{"compound": "PtLi8", "space_group": "I4/mmm, No. 139", "system": "biaxial ε_∥ = -2.4%, (001) plane", "method": "DFT (PBEsol)", "cell volume per atom [Å3/atom]": 16.3}